Computed values

formula	space group	functional	magnetic moment [Bohr magnetons per atom]
Si2S	Cmcm, #63	HSE06+D3	0.00